First-principles data

| formula | space group | functional | largest sphere-integrated spin magnetic moment [μB] |
|---|---|---|---|
| GdNi12B6 | R-3m | r²SCAN | 7.05 |
| Sc3Co7Ga2 | R-3m | r²SCAN | 1.86 |
| AlCrO3 | R-3 | r2SCAN+U | 2.41 |
| W4PCl11 | P1 | r2SCAN+U+rVV10 | 1.76 |